Simulation summary

Crystal & Space group & Functional & Remark & Enthalpy of mixing ΔH$_{mix}$ from the Fm$\bar{3}$m end members CaO and CaSe [meV atom⁻¹] \\
\hline
Ca$_2$SeO & P4/mmm, no. 123 & PBEsol & doubtful: the cell and its end members may not have kept one structure & 411.4 \\
Ca$_4$Se$_3$O & Pm$\bar{3}$m, no. 221 & PET-OMAD-S (machine-learned potential) & doubtful: the cell and its end members may not have kept one structure & 258.7 \\